Computed values

compound; system; method; remark; result
a-SiO2 with a surface OH coverage of 4.1 per nm²; "reaction O-H* + HfCl4 → O-HfCl3* + HCl at a full inhibitor layer of trimethoxy(propyl)silane (bound by Si(nPr)(OMe)3 + H* → SiC5H13O2* + CH4O; 2.8 per nm²), less one molecule per cell,, cell footprint 1.45 nm²"; optB88-vdW//r2SCAN+rVV10; "not checked against measurements; one patch of a glass that a learned potential made; the separated products may be too high; the slab has a lower form"; reaction energy from the separated reactants to the separated products -0.93 eV
dissociation of adsorbed RhCl into adsorbed Rh and adsorbed Cl on Al/Rh-terminated RhAl(110); -; r2SCAN+rVV10//rev-vdW-DF2; this method puts whole depositions too far uphill; energy of reaction with all species adsorbed separately -0.10 eV
Si0.5Ge0.5(100)-(2×1), with one F on each dimer atom; etch step (*Ge)2(*SiF)GeF + H(g) → (*Ge)2GeHF + *SiF• (H• breaking the Ge-Si dimer bond, from the Ge side), 1.22 nm² cell; RPBE//r2SCAN+rVV10; "not checked against measurements; one random arrangement of the alloy"; "ΔE_rxn (separated reactants → product) -1.10 eV; reaction energy from the separated reactants to the product, at the best site found -1.11 eV"
surface reaction WHCl4* + H* ⟶ WCl4* + H2* on the W(110) slab; -; r2SCAN+rVV10//rev-vdW-DF2; this method puts whole depositions too far uphill; energy of reaction with all species adsorbed separately 0.77 eV
non-crystalline SiBCN with 8 atom % H (represented by Si28B24N54C8H10); reaction Si-N + NH3 → Si-NH2 + H-N of one molecule with one Si-N bond, scission of a representative 1.75 Å bond, with 4 N around the attacked silicon and 3 Si around the leaving nitrogen, whose other bonds lie 99° and 125° from it; rev-vdW-DF2 on r2SCAN+rVV10 geometries; "the same calculation in r2SCAN+rVV10 missed its lab check on reaction energies; the glass is a bond-switching model; this glass's gap and easiest reactions may be those of defects; the attacked bond doesn't fully break; the search may have missed a lower form"; ΔE_r with respect to the isolated gas molecule and the empty glass host (exothermic if < 0) 3.64 eV
scission of surface-bound RhCl(CO)2 into surface-bound RhCl(CO) and CO on Rh(211); -; rev-vdW-DF2; this method puts whole depositions too far uphill; energy of reaction with all species adsorbed separately -0.51 eV
amorphous Si3N4 with surface densities of 4.3 NH2 and 4.3 NH per nm²; "reaction [C2H3O2]* + HfCp(NMe2)3 → NMe2* + [C2H3O2]Hf(C5H5)(NMe2)2 (HfCp(NMe2)3 = (cyclopentadienyl)tris(dimethylamido)hafnium) at a full inhibitor layer of acetic acid (bound by AcOH + NH2* → C2H3O2* + NH3; 4.3 per nm²), cell footprint 1.16 nm²"; rev-vdW-DF2//r2SCAN+rVV10; "not checked against measurements; its edge-sharing tetrahedra may be unusually reactive; one patch of a glass that a learned potential made; the slab has a lower form"; "E(adsorbed products) − E(separated reactants) -0.94 eV; reaction energy from the separated reactants to the separated products -0.67 eV"
Cu2O(100) with a bridging OH density of 5.6 nm⁻², as a model of the native oxide on Cu; reaction OH* + BuPO3H2 → O2P(OH)Bu* + H2O (BuPO3H2 = butylphosphonic acid), cell footprint 1.43 nm²; optB88-vdW//r2SCAN+rVV10; not checked against measurements; "E(adsorbed products) − E(separated reactants) -1.08 eV; reaction energy from the separated reactants to the separated products -0.97 eV; annealed-surface reaction energy, separated reactants to separated products -1.17 eV; by-product desorption energy 0.10 eV"